We ran r2SCAN on an O atom (bonded to 2 In, 1 Ga and 1 Zn; 2.62 Å from the defect) at interstitial H (charge -1; as a hydroxyl; nearest metals Zn at 2.4 Å, Ga at 2.4 Å, Ga at 2.5 Å, Ga at 2.6 Å and In at 2.7 Å) in amorphous InGaZnO₄ with a low mass density of 5.53 g cm⁻³ (remark: not checked against measurements; a learned potential made the glass; metals trap two of the electrons, and in HSE06 such forms are almost never as stable as charge +1; includes a lasting rearrangement of the glass; without the cell's charged background, about 0.2 eV higher per unit of positive charge; with the core hole its sign may differ) and found that its ΔE_B(O 1s, initial state) with respect to the pristine-film O average is 0.77 eV and its ΔE_B(O 1s, initial state) with respect to the same site in the defect-free cell is -0.09 eV.
We ran r2SCAN on an O atom (bonded to 1 In, 1 Ga and 1 Zn; 3.67 Å from the defect) at an O vacancy (charge 0; the missing O was bonded to 2 In and 1 Ga; nearest metals In at 1.5 Å, In at 1.6 Å, Ga at 2.9 Å, Ga at 3.1 Å and In at 3.4 Å) in a-InGaZnO (In:Ga:Zn = 3:1:2) (remark: not checked against measurements; a learned potential made the glass; it may ionize in a larger cell; includes a lasting rearrangement of the glass; with the core hole its sign may differ) and found that its ΔE_B(O 1s, initial state) with respect to the pristine-film O average is -0.31 eV and its ΔE_B(O 1s, initial state) with respect to the same site in the defect-free cell is -0.11 eV.
When an O atom (bonded to 1 In and 2 Ga; 3.00 Å from the defect) at an O vacancy holding one H (charge -1; as H on metal; the missing O was bonded to 1 Ga and 2 Zn; nearest metals Ga at 1.5 Å, Zn at 1.7 Å, Zn at 1.8 Å, Zn at 2.7 Å and Ga at 3.3 Å) in amorphous In-Ga-Zn oxide (In:Ga:Zn = 1:3:6) is calculated with r2SCAN (remark: not checked against measurements; a learned potential made the glass; metals trap two of the electrons, and in HSE06 such forms are almost never as stable as charge +1; without the cell's charged background, about 0.2 eV higher per unit of positive charge; with the core hole its sign may differ), the ΔE_B(O 1s, initial state) with respect to the pristine-film O average is 0.25 eV and the ΔE_B(O 1s, initial state) with respect to the same site in the defect-free cell is -0.30 eV.
We ran r2SCAN on an O atom (bonded to 3 In and 1 Zn; 3.65 Å from the defect) at an O vacancy (charge +2; the missing O was bonded to 2 In, 1 Ga and 1 Zn; nearest metals Zn at 2.0 Å, In at 2.2 Å, Ga at 2.3 Å, In at 2.6 Å and Zn at 3.1 Å) in amorphous In-Ga-Zn oxide (In:Ga:Zn = 4:2:3) (remark: not checked against measurements; a learned potential made the glass; without the cell's charged background, about 0.2 eV higher per unit of positive charge; with the core hole its sign may differ) and found that its ΔE_B(O 1s, initial state) with respect to the pristine-film O average is -0.21 eV and its ΔE_B(O 1s, initial state) with respect to the same site in the defect-free cell is -0.29 eV.
We ran r2SCAN on an O atom (bonded to 4 In; 3.46 Å from the defect) at an O vacancy (charge 0; the missing O was bonded to 2 In, 1 Ga and 1 Zn; nearest metals Ga at 1.8 Å, In at 2.1 Å, In at 2.1 Å, Zn at 2.5 Å and Ga at 3.5 Å) in a-InGaZnO (In:Ga:Zn = 5:1:3) (remark: not checked against measurements; a learned potential made the glass; with the core hole its sign may differ) and found that its ΔE_B(O 1s, initial state) with respect to the pristine-film O average is -0.17 eV and its ΔE_B(O 1s, initial state) with respect to the same site in the defect-free cell is 0.07 eV.
When an O atom (bonded to 1 In and 2 Zn; 3.67 Å from the defect) at interstitial H (charge +1; as a hydroxyl; nearest metals Ga at 2.4 Å, Ga at 2.4 Å, In at 2.9 Å, In at 3.1 Å and Ga at 3.1 Å) in amorphous In-Ga-Zn oxide (In:Ga:Zn = 2:2:1) is calculated with r2SCAN (remark: not checked against measurements; a learned potential made the glass; without the cell's charged background, about 0.2 eV higher per unit of positive charge; with the core hole its sign may differ), the ΔE_B(O 1s, initial state) with respect to the pristine-film O average is -0.37 eV and the ΔE_B(O 1s, initial state) with respect to the same site in the defect-free cell is 0.35 eV.
We ran r2SCAN on an O atom (bonded to 4 Zn; 3.42 Å from the defect) at interstitial H (charge -1; as H on metal; nearest metals Zn at 1.6 Å, Zn at 1.9 Å, In at 2.7 Å, Zn at 2.9 Å and Zn at 2.9 Å) in amorphous indium zinc oxide with an atomic In:Zn ratio of 1:3 (remark: not checked against measurements; a learned potential made the glass; usually not the lowest form at this charge; includes a lasting rearrangement of the glass; without the cell's charged background, about 0.2 eV higher per unit of positive charge; with the core hole its sign may differ) and found that its ΔE_B(O 1s, initial state) with respect to the pristine-film O average is 0.45 eV and its ΔE_B(O 1s, initial state) with respect to the same site in the defect-free cell is -0.04 eV.
We ran r2SCAN on an O atom (bonded to 2 In, 1 Ga and 1 Zn; 3.21 Å from the defect) at an O vacancy holding one H (charge -1; as H on metal; the missing O was bonded to 1 In and 2 Ga; nearest metals Ga at 1.8 Å, In at 2.1 Å, Ga at 2.7 Å, In at 3.2 Å and Zn at 3.3 Å) in a-InGaZnO (In:Ga:Zn = 2:1:1) (remark: not checked against measurements; a learned potential made the glass; it may ionize in a larger cell; metals trap two of the electrons, and in HSE06 such forms are almost never as stable as charge +1; includes a lasting rearrangement of the glass; without the cell's charged background, about 0.2 eV higher per unit of positive charge; with the core hole its sign may differ) and found that its ΔE_B(O 1s, initial state) with respect to the pristine-film O average is 0.07 eV and its ΔE_B(O 1s, initial state) with respect to the same site in the defect-free cell is 0.18 eV.
When an O atom (bonded to 4 In; 2.66 Å from the defect) (the lower in shift of 2 such) at an O vacancy holding one H (charge -1; as H on metal; the missing O was bonded to 4 In; nearest metals In at 1.7 Å, In at 1.9 Å, In at 2.2 Å, In at 3.1 Å and In at 3.7 Å) in amorphous In-Ga-Zn oxide (In:Ga:Zn = 10:1:1) is calculated with r2SCAN (remark: not checked against measurements; a learned potential made the glass; it may ionize in a larger cell; metals trap two of the electrons, and in HSE06 such forms are almost never as stable as charge +1; without the cell's charged background, about 0.2 eV higher per unit of positive charge; with the core hole its sign may differ), the ΔE_B(O 1s, initial state) with respect to the pristine-film O average is 0.26 eV and the ΔE_B(O 1s, initial state) with respect to the same site in the defect-free cell is -0.03 eV.
When an O atom (bonded to 3 In; 3.48 Å from the defect) at interstitial H (charge -1; as a hydroxyl; nearest metals In at 2.7 Å, In at 2.7 Å, In at 2.8 Å, In at 3.0 Å and In at 3.1 Å) in amorphous In2O3 is calculated with r2SCAN (remark: not checked against measurements; a learned potential made the glass; it may ionize in a larger cell; metals trap two of the electrons, and in HSE06 such forms are almost never as stable as charge +1; without the cell's charged background, about 0.2 eV higher per unit of positive charge; with the core hole its sign may differ), the ΔE_B(O 1s, initial state) with respect to the pristine-film O average is -0.50 eV and the ΔE_B(O 1s, initial state) with respect to the same site in the defect-free cell is 0.02 eV.
We ran r2SCAN on an O atom (bonded to 2 Ga and 1 Zn; 3.48 Å from the defect) at an O vacancy holding two H (charge 0; as two H on metals; the missing O was bonded to 2 Ga and 1 Zn; nearest metals Ga at 1.7 Å, Zn at 2.0 Å, Ga at 2.0 Å, Ga at 3.1 Å and In at 3.4 Å) in a-InGaZnO (In:Ga:Zn = 1:3:2) (remark: not checked against measurements; a learned potential made the glass; with the core hole its sign may differ) and found that its ΔE_B(O 1s, initial state) with respect to the pristine-film O average is 0.42 eV and its ΔE_B(O 1s, initial state) with respect to the same site in the defect-free cell is 0.00 eV.
We ran r2SCAN on an O atom (bonded to 1 In and 2 Ga; 2.99 Å from the defect) at interstitial H (charge -1; as H on metal; nearest metals Zn at 1.7 Å, In at 2.0 Å, In at 2.6 Å, Zn at 3.0 Å and Ga at 3.1 Å) in a-InGaZnO (In:Ga:Zn = 1:2:1) (remark: not checked against measurements; a learned potential made the glass; usually not the lowest form at this charge; without the cell's charged background, about 0.2 eV higher per unit of positive charge; with the core hole its sign may differ) and found that its ΔE_B(O 1s, initial state) with respect to the pristine-film O average is 0.16 eV and its ΔE_B(O 1s, initial state) with respect to the same site in the defect-free cell is 0.03 eV.
When an O atom (bonded to 3 Ga; to 3 Ga and 1 Zn without the defect; 2.54 Å from the defect) at an O vacancy holding one H (charge -1; as H on metal; the missing O was bonded to 2 Ga and 1 Zn; nearest metals Ga at 1.6 Å, Ga at 1.7 Å, Zn at 2.1 Å, Zn at 2.6 Å and Zn at 3.5 Å) in amorphous gallium zinc oxide with an atomic Ga:Zn ratio of 1:2 is calculated with r2SCAN (remark: not checked against measurements; a learned potential made the glass; metals trap two of the electrons, and in HSE06 such forms are almost never as stable as charge +1; without the cell's charged background, about 0.2 eV higher per unit of positive charge; with the core hole its sign may differ), the ΔE_B(O 1s, initial state) with respect to the pristine-film O average is 0.33 eV and the ΔE_B(O 1s, initial state) with respect to the same site in the defect-free cell is -0.32 eV.
We ran r2SCAN on an O atom (of a hydroxyl; neighbours Ga at 1.87 Å (which has 4 O), Ga at 1.89 Å (4 O); H at 0.975 Å; 0.98 Å from the defect) at an O vacancy holding two H (charge +2; as one H on metal and a hydroxyl; the missing O was bonded to 3 Ga; nearest metals Ga at 1.8 Å, Ga at 1.9 Å, Ga at 2.4 Å, Ga at 3.1 Å and Ga at 3.5 Å) in non-crystalline Ga₂O₃ (remark: not checked against measurements; a learned potential made the glass; without the cell's charged background, about 0.2 eV higher per unit of positive charge; with the core hole its sign may differ) and found that its ΔE_B(O 1s, initial state) with respect to the pristine-film O average is 0.49 eV and its ΔE_B(O 1s, initial state) with respect to the same site in the defect-free cell is 0.66 eV.
We ran r2SCAN on an O atom (bonded to 1 In, 1 Ga and 1 Zn; 2.72 Å from the defect) at an O vacancy holding one H (charge -1; as H on metal; the missing O was bonded to 2 In and 1 Zn; nearest metals In at 2.0 Å, Zn at 2.3 Å, In at 2.5 Å, Ga at 2.8 Å and Ga at 3.4 Å) in a-InGaZnO (In:Ga:Zn = 3:2:1) (remark: not checked against measurements; a learned potential made the glass; it may ionize in a larger cell; metals trap two of the electrons, and in HSE06 such forms are almost never as stable as charge +1; without the cell's charged background, about 0.2 eV higher per unit of positive charge; with the core hole its sign may differ) and found that its ΔE_B(O 1s, initial state) with respect to the pristine-film O average is -0.18 eV and its ΔE_B(O 1s, initial state) with respect to the same site in the defect-free cell is 0.47 eV.
We ran r2SCAN on an O atom (bonded to 3 In and 1 Ga; 2.59 Å from the defect) at interstitial H (charge -1; as a hydroxyl; nearest metals Ga at 2.4 Å, In at 2.6 Å, In at 2.6 Å, Ga at 2.8 Å and In at 2.9 Å) in amorphous indium gallium oxide with an atomic In:Ga ratio of 2:1 (remark: not checked against measurements; a learned potential made the glass; metals trap two of the electrons, and in HSE06 such forms are almost never as stable as charge +1; without the cell's charged background, about 0.2 eV higher per unit of positive charge; with the core hole its sign may differ) and found that its ΔE_B(O 1s, initial state) with respect to the pristine-film O average is -0.04 eV and its ΔE_B(O 1s, initial state) with respect to the same site in the defect-free cell is -0.08 eV.
We ran r2SCAN on an O atom (neighbours Ga at 1.78 Å (which has 3 O), Zn at 1.96 Å (4 O), Zn at 2.02 Å (4 O); 3.41 Å from the defect) at an O vacancy (charge +2; the missing O was bonded to 1 In, 1 Ga and 2 Zn; nearest metals Zn at 2.4 Å, In at 2.5 Å, Zn at 2.7 Å, Zn at 2.9 Å and Ga at 3.0 Å) in a-InGaZnO (In:Ga:Zn = 1:1:2) (remark: not checked against measurements; a learned potential made the glass; includes a lasting rearrangement of the glass; without the cell's charged background, about 0.2 eV higher per unit of positive charge; with the core hole its sign may differ) and found that its ΔE_B(O 1s, initial state) with respect to the pristine-film O average is 0.49 eV and its ΔE_B(O 1s, initial state) with respect to the same site in the defect-free cell is 0.69 eV.
When an O atom (bonded to 3 In; 3.16 Å from the defect) at an O vacancy (charge +2; the missing O was bonded to 1 In, 1 Ga and 2 Zn; nearest metals In at 2.3 Å, Zn at 2.4 Å, Zn at 2.5 Å, Ga at 3.1 Å and Zn at 3.2 Å) in a-InGaZnO (In:Ga:Zn = 4:1:1) is calculated with r2SCAN (remark: not checked against measurements; a learned potential made the glass; includes a lasting rearrangement of the glass; without the cell's charged background, about 0.2 eV higher per unit of positive charge; with the core hole its sign may differ), the ΔE_B(O 1s, initial state) with respect to the pristine-film O average is -0.07 eV and the ΔE_B(O 1s, initial state) with respect to the same site in the defect-free cell is 0.32 eV.
We ran r2SCAN on an O atom (bonded to 4 Zn; 2.60 Å from the defect) at interstitial H (charge -1; as H on metal; nearest metals Ga at 1.6 Å, Zn at 2.0 Å, Zn at 2.8 Å, Zn at 2.9 Å and Zn at 3.1 Å) in amorphous Ga-Zn oxide (Ga:Zn = 1:5) (remark: not checked against measurements; a learned potential made the glass; usually not the lowest form at this charge; includes a lasting rearrangement of the glass; without the cell's charged background, about 0.2 eV higher per unit of positive charge; with the core hole its sign may differ) and found that its ΔE_B(O 1s, initial state) with respect to the pristine-film O average is -0.19 eV and its ΔE_B(O 1s, initial state) with respect to the same site in the defect-free cell is -0.05 eV.
We ran r2SCAN on an O atom (bonded to 2 In and 1 Ga; 2.71 Å from the defect) at an O vacancy holding one H (charge +1; as H on metal; the missing O was bonded to 1 In and 2 Ga; nearest metals Ga at 1.9 Å, Ga at 2.0 Å, In at 2.3 Å, In at 3.3 Å and Ga at 3.5 Å) in amorphous indium gallium oxide with an atomic In:Ga ratio of 1:2 (remark: not checked against measurements; a learned potential made the glass; without the cell's charged background, about 0.2 eV higher per unit of positive charge; with the core hole its sign may differ) and found that its ΔE_B(O 1s, initial state) with respect to the pristine-film O average is -0.41 eV and its ΔE_B(O 1s, initial state) with respect to the same site in the defect-free cell is 0.19 eV.
When an O atom (bonded to 1 In, 1 Ga and 2 Zn; 2.84 Å from the defect) at an O vacancy holding one H (charge +1; as H on metal; the missing O was bonded to 1 In, 1 Ga and 2 Zn; nearest metals Zn at 1.9 Å, In at 2.0 Å, Ga at 2.9 Å, Zn at 3.5 Å and Zn at 3.6 Å) in a-InGaZnO (In:Ga:Zn = 5:1:6) is calculated with r2SCAN (remark: not checked against measurements; a learned potential made the glass; includes a lasting rearrangement of the glass; without the cell's charged background, about 0.2 eV higher per unit of positive charge; with the core hole its sign may differ), the ΔE_B(O 1s, initial state) with respect to the pristine-film O average is 0.81 eV and the ΔE_B(O 1s, initial state) with respect to the same site in the defect-free cell is 0.66 eV.
When an O atom (bonded to 2 In and 1 Zn; to 2 In and 2 Zn without the defect; 3.84 Å from the defect) at an O vacancy (charge +2; the missing O was bonded to 3 In; nearest metals In at 1.9 Å, In at 2.1 Å, In at 2.6 Å, Zn at 2.9 Å and Zn at 3.3 Å) in amorphous In-Zn oxide (In:Zn = 1:1) is calculated with r2SCAN (remark: not checked against measurements; a learned potential made the glass; without the cell's charged background, about 0.2 eV higher per unit of positive charge; with the core hole its sign may differ), the ΔE_B(O 1s, initial state) with respect to the pristine-film O average is -0.11 eV and the ΔE_B(O 1s, initial state) with respect to the same site in the defect-free cell is -0.44 eV.